Calculated properties

## Ti2SnN in P63/mmc, Pb substituting for Sn, 1 in 8
GGA-PBEsol results
energy of substitution: 0.70 eV